Crystal	Space group	Functional	c33 [GPa]	c44 [GPa]	Hill-averaged Poisson ratio	Longitudinal wave velocity of the polycrystalline aggregate [km/s]	Transverse sound velocity vt of the polycrystalline aggregate [km/s]	ΘD (elastic) [K]
YNb2Al4	I4/mmm	DFT (PBEsol)	196.6	81.27	0.227	6.710	3.990	500.1